Calculations on a homonuclear pair of neutral chromium atoms in isolation (lowest state found, impact parameter b = 0, vs. E_cm) with scalar-relativistic PBE0 (remark: not checked against measurements) yield a distance of closest approach at 1000 eV of 0.507 Å and a distance of closest approach at 3000 eV of 0.3415 Å.